Computed values

Within GGA-PBE, a neutral missing Zr atom (v_Zr) (site 2 of 2) in HfZr3O8 (space group P-42m) (24-atom cell, from the pure elements) is found to have a formation enthalpy of 15.94 eV.
A neutral missing S atom (v_S) in LiGaSSe (space group P3m1) (36-atom cell, from the pure elements) was studied in GGA-PBE (remark: doubtful), where its formation enthalpy equals 2.23 eV.
Within DFT-LDA, a neutral Cl vacancy in K2PtCl4 (space group P4/mmm) (28-atom cell, from the pure elements) (remark: doubtful: it includes the strain energy of another functional's geometry) is found to have a formation enthalpy of 3.39 eV.
Within GGA-PBEsol, neutral antisite Zn on the Cd sublattice (Zn_Cd) in CdZn2S2Se (space group Imm2) (30-atom cell, from the pure elements) is found to have a formation enthalpy of -0.31 eV.